Simulation summary

Formula & Symmetry & Case & Functional & Remark & Result \\
\hline
TiSi$_2$O$_6$ in the amorphous state & - & one NO molecule, site of lowest insertion energy in one supercell, nearest atom of the unperturbed glass 2.58 Å from its center, tightest contact N–Ti 2.45 Å & r2SCAN on r2SCAN+rVV10 geometries & not checked against measurements; a learned potential made the glass; the search can miss sites where the gas takes an electron or reacts & binding energy of the dissolved species in the host (free gas as zero, negative if bound) -0.22 eV \\
individual Co adatom on Cu(110) at +1.5% (tensile) in-plane biaxial strain & - & - & r2SCAN+rVV10 & - & d$_{TS}$(ad–Cu), shortest, lowest-barrier hop 2.32 Å; saddle-point height over the outermost atom of the clean surface, lowest-energy hopping path 1.06 Å; net Bader charge at the saddle point of the lowest-energy hopping path 0.17 e; magnitude of the Hirshfeld atomic spin population N↑ − N↓ of the adatom at the easiest hop's saddle point 2.07 Bohr magnetons \\
interstitial H near the Ge(001)/Al$_2$O$_3$ interface & - & 0.0 Å into the amorphous Al2O3 from interface 2, the lower (001) face of Ge against Al2O3, bonded to 1 O at charge +1, bonded to 1 Ge at charge -1, Fermi level at the VBM of Ge, against H2 molecules & HISS & one site in one model; its depth differs with its charge; not checked against measurements & formation energy of the -1 charge state 1.14 eV \\
gaseous SiH(OMe)2 & - & name: hydridodimethoxosilicon & binary-encounter-Bethe (BEB) theory on G0W0 levels//ωB97X-D3(BJ) & not checked against measurements & 50 eV total electron ionisation (EI) cross-section 12.1 Å²; 70 eV total electron ionisation (EI) cross-section 12.9 Å²; 100 eV total electron ionisation (EI) cross-section 12.7 Å²; 200 eV total electron ionisation (EI) cross-section 10.3 Å²; 500 eV total electron ionisation (EI) cross-section 6.11 Å²; 1000 eV total electron ionisation (EI) cross-section 3.72 Å² \\
gaseous PdCp(OH) & - & name: (cyclopentadienyl)(hydroxo)palladium & CCSD(T)//ωB97X-D3(BJ) & not checked against measurements & vertical photodetachment energy of the anion 2.51 eV \\
single Hf adatom at a triangular-microfacet step edge (B step) on the (111) face of Ag & - & - & transition-state theory on r2SCAN+rVV10 & this method missed its lab check on barriers; a lower route may have been missed; the adatom is metastable, as it's lower once it enters or rearranges the surface & per-path rate constant for hopping along the foot of the step at 25 °C 1.1e+06 s⁻¹; per-path rate constant for hopping along the foot of the step at 100 °C 1.9e+07 s⁻¹; per-path rate constant for hopping along the foot of the step at 250 °C 5e+08 s⁻¹; per-path rate constant for hopping along the foot of the step at 400 °C 3e+09 s⁻¹ \\
O_i in low-density a-InGaZnO$_4$ (ρ = 5.24 g/cm³) & - & average over sites & DD-PBE0 + transition-state theory with r2SCAN prefactors & a learned potential made the glass; not checked against measurements; it may sooner change its charge at some sites; a lower hop is often missed & log10 k$_{hop}$ for the excess oxide ion by its lowest-barrier hop, k in s⁻¹, q = -2, 100 °C 0.2; log10 k$_{hop}$ for the excess oxide ion by its lowest-barrier hop, k in s⁻¹, q = -2, 250 °C 3.7; log10 k$_{hop}$ for the excess oxide ion by its lowest-barrier hop, k in s⁻¹, q = -2, 400 °C 5.7 \\
fluorinated m-ZrO$_2$(-111) with F density 18.0 nm⁻² & - & etch step *ZrF4 + HCl(g) → *ZrF4-Cl + H (on 1 O), where Cl is shared with Zr (HCl splitting its H-Cl bond), initial-state d(Zr–O) = 1.97, 1.99, 2.24 Å, d(Zr–F) = 2.02, 2.07, 2.16, 2.36 Å, 1.33 nm² surface cell & r2SCAN+rVV10 & the product is barely a minimum; the surface is metastable, as it has a lower form & zero-point energy difference, product minus isolated reactants 0.16 eV \\
hydrogenated amorphous silicon carbide (a-SiC:H, 42 at.% H, Si$_{40}$C$_{44}$H$_{60}$ cell) & - & reaction Si-CH3 + H2S → Si-SH + CH4 of one molecule with one Si-CH3 bond, at a representative 1.86 Å Si–C bond, with the attacked Si coordinated by 4 C, and the leaving C by 3 H and 1 Si at 107°, 113° and 114° to that bond & rev-vdW-DF2 on r2SCAN+rVV10 geometries & not checked against measurements; the glass is a bond-switching model & pre-reaction complex (PRC) formation energy from the free gas molecule and the empty glass host 0.06 eV \\
cubic Sc2O3 & Ia-3 & Pd on Sc's site, on the 8a site with 6 O neighbours at a mean 2.12 Å & DFT-HSE06 & - & d$_{min}$(Pd–O), q = +1 2.02 Å; Pd displacement from the ideal lattice site, charge state +1 0.00 Å; d$_{min}$(Pd–O), q = 0 2.05 Å; Pd displacement from the ideal lattice site, charge state 0 0.00 Å; d$_{min}$(Pd–O), q = -1 2.24 Å; Pd displacement from the ideal lattice site, charge state -1 0.00 Å \\
wurtzite ZnO(10-10) hydroxylated to 3.0 terminal and 3.0 bridging OH plus 3.0 adsorbed H$_2$O per nm² & - & Cl atom (in Cl3Si; bonded to Si; one of 3 alike) of the adsorbed product of the step O-H* + SiCl4 → O-SiCl3* + HCl, adsorbate coverage of 0.75 per nm² & r2SCAN ΔSCF on r2SCAN+rVV10 geometries & its lab check passed, but had no case like this; the product may have lower forms & E$_B$(Cl 2p3/2) (adsorbate-free surface E$_{vac}$ = 0, calibrated to one experimental line) 204.82 eV \\
O-deficient, Tb-doped monoclinic HfO$_2$ (P21/c), 18.8% of cation sites holding Tb and 4.69% of O sites empty for charge neutrality & - & no applied stress, one SQS realization with cell contents Hf$_{26}$Tb$_6$O$_{61}$ & r2SCAN+rVV10 & not checked against measurements & shortest edge length of the pseudo-cubic unit cell 5.179 Å; second-longest pseudocubic lattice parameter 5.206 Å; longest pseudocubic lattice parameter 5.318 Å \\
H transfer to the surface, Mo((CH$_3$)$_3$CN)2(N(CH$_3$)$_2$)2* → Mo((CH$_3$)$_3$CN)2(CH$_3$NCH$_2$)(N(CH$_3$)$_2$)* + H*, on the (110) surface of molybdenum carrying 4.6 preadsorbed CO per nm² & - & lateral cell area: 1.75 nm² & RPBE//rev-vdW-DF2 & - & activation energy from the adsorbed reactant 0.47 eV; ΔΔE_TS (covered − clean, each vs. gas phase) 0.28 eV \\
SiO$_2$/Si(110) & - & Si dangling bond (backed by three Si, a centre of the Pb family) near the interface, 0.9 Å into the Si from interface 1, total charge 0, reaction: Si• + H2S → Si-SH + H & LC-ωPBE & one path at one site in one model; the bonds that change differ from those named; the released atom ends up bonded, not free; not checked against measurements & transition-state energy relative to the isolated neutral dangling bond and gas-phase H$_2$S 1.52 eV \\
thermal ALD of TaN on N-terminated ε-TaN(10-11) from Ta(N(CH3)2)5, then NH3, then H2 & - & doses: 10 Pa for 2 s then 100 Pa for 10 s then 100 Pa for 10 s, with 5 s purges & a mean-field microkinetic model on RPBE//rev-vdW-DF2 (worse than guessing on published processes) & this model missed its lab check; the model lacks some of a nitride's states, so a lack of growth may be false; the model has no sink for the precursor's carbon, so any that stays limits growth; no growth of TaN; that may be false, as this functional puts deposition too far uphill; the amount may depend on the film's assumed reach & net N gain per ALD cycle at a substrate temperature of 400 °C 0.00 atoms/nm²; net Ta gain per ALD cycle at a substrate temperature of 400 °C 0.00 atoms/nm² \\
zinc-blende GaAs & F-43m & Sc on Ga's site, charge 0, atom: Ga with 4 As at 2.44 to 2.46 Å, 4.0 Å from the defect & HSE06 ΔSCF on r2SCAN geometries & such values missed their lab check, which had only other elements; one k-point can split like atoms by about 0.3 eV & Ga 2p binding energy shift with respect to the pristine bulk 0.01 eV \\
unsupported (001) nanosheet comprising 3 cationic layers of orthorhombic Pca21-Hf$_{0.5}$Zr$_{0.5}$O$_2$ & - & c as the polar axis, Hf and Zr alternating plane by plane, 1 by 2 supercell of area 53 Å² with 1 O²⁻ shifted to its positive face from its negative face & HSE06 on r2SCAN+rVV10 geometries & not checked against measurements; it may have no barrier to the lower form; only metastable & γ$_{surf}$ (mean of both faces) 1.84 J/m^2; E$_{rel}$ (reference: bulk monoclinic P21/c) 1081.3 meV per cation; vacuum level offset ΔE$_{vac}$ (positive polar face minus negative polar face) 0.83 eV \\
an O vacancy with added N near the interface of amorphous HfO2 on amorphous InGaZn4O7 & - & 0.9 Å into the amorphous InGaZn4O7 from interface 2 & HISS & one site in one model; shallow levels aren't counted; the defect moves or rebonds away from this site; includes a wider rearrangement of the stack; a more oxidized form may be more stable & most stable defect charge state with the Fermi energy at the amorphous InGaZn$_4$O$_7$ valence-band edge 5 e \\
unmodified aluminum (111) & - & ordered monolayer of the phosphonic acid C11H23O3P (R-PO(OH)2 → RPO3H* + ½ H2, R = undec-10-enyl), packing density 4.15 molecules/nm², 2 per supercell & r2SCAN+rVV10 on rev-vdW-DF2 geometries & not checked against measurements; a thicker slab binds a little more weakly & grafting energy per molecule from the vapour onto the ungrafted surface (favourable when negative) -3.29 eV \\
reaction Ni(CH2CHCH2)(Cp)* → Ni(CH2CHCH)(Cp)* + H* on Ni-terminated δ-Ni2Si(100) (axes b < a < c) precovered with 4.8 I per nm² & - & lateral cell area: 1.05 nm² & harmonic transition-state theory on r2SCAN+rVV10//rev-vdW-DF2 & the same calculation in rev-vdW-DF2 missed its lab check on clean surfaces' barriers; the barrier may be too high, as the path starts above the reactants' lowest state; the layer rearranges into a higher form than its reference, and a lower one may exist; may be too fast, as any rise to the separated fragments isn't counted & log10 of the forward rate coefficient in s⁻¹ at 200 °C 0.5; log10 of the forward rate coefficient in s⁻¹ at 300 °C 2.6; log10 of the forward rate coefficient in s⁻¹ at 400 °C 4.0; log10 γ (reaction probability per gas-phase collision with the surface, no blocking by the layer, 300 °C) -6.9 \\
SiO$_2$(101) (α-cristobalite, 4.9 single silanols/nm²) & - & band of the Si-O stretch of OH bonded to Si (mixed with the bend of OH bonded to Si; motion of the slab's own bonds; 5 modes per cell) at the reacting site before the step O-H* + SiH2I2 → O-SiH2I* + HI, A$_{cell}$ = 1.6 nm² & DFT-PBEsol & not checked against measurements; rough, from few k-points & IR intensity per cell summed over both in-plane directions 610 km/mol \\
amorphous In-Ga-Zn oxide (In:Ga:Zn = 5:1:3) & - & O atom (neighbours Zn at 1.97 Å (which has 4 O), In at 2.18 Å (5 O), In at 2.20 Å (6 O), In at 2.25 Å (6 O)), defect-free, quenched sample 5, 1 eV broadening, energy scale calibrated to ZnO's measured peak & LAK with a full core hole on r2SCAN geometries & such values missed their lab check; a learned potential made the glass & O K-edge onset energy (σ = 0.25 Mb) 531.81 eV; intensity-weighted mean energy of the O K-edge absorption (528–548 eV) 538.17 eV; O K-edge XAS peak position (1st of 3 peaks) 534.2 eV; hν at the 2nd of 3 O K-edge absorption maxima 536.2 eV; energy position of peak 3 of 3 in the O K-edge absorption spectrum 538.1 eV \\
attack of HF in water that breaks the Si-Si bond of SiF$_3$-Si(SiH$_3$)(GeH$_3$)$_2$ (a model cluster for SiGe) & - & 3 additional explicit water molecules, 1 M etchant, associative mechanism & LC-ωPBE-D3(BJ)/SMD//B3LYP-D4 & this method missed its lab check & reactant-complex free energy at 25 °C, referenced to the free reactants 29.8 kJ/mol; G(first intermediate, adduct) − G(separated reactants) at 25 °C 7.7 kJ/mol; relative Gibbs energy of TS2 (Si-Si cleavage, 25 °C, separated reactants = 0) 104.8 kJ/mol; second-intermediate free energy referenced to the free reactants (bond broken, entering group bonded to the centre, 25 °C) 97.1 kJ/mol; Gibbs energy at 25 °C of the third activated complex (formation of the Si–O bond and transfer of hydrogen) taking the separated reactants as zero 95.2 kJ/mol; relative free energy of the product complex (PC) at 25 °C, with the sum of the isolated reactants set to zero -73.3 kJ/mol \\
amorphous In-Zn-O with In:Zn = 1:3 & - & O atom (bonded to 2 In and 2 Zn; 3.59 Å from the defect) at interstitial H (charge -1; as H on metal; nearest metals Zn at 1.6 Å, In at 1.9 Å, Zn at 2.7 Å, Zn at 3.0 Å and Zn at 3.1 Å) & DFT-r2SCAN & not checked against measurements; a learned potential made the glass; usually not the lowest form at this charge; without the cell's charged background, about 0.2 eV higher per unit of positive charge; with the core hole its sign may differ & initial-state contribution to the O 1s binding energy shift from the average over O atoms in the defect-free film -0.07 eV; initial-state chemical shift of the O 1s XPS binding energy from the same atom's defect-free value -0.03 eV \\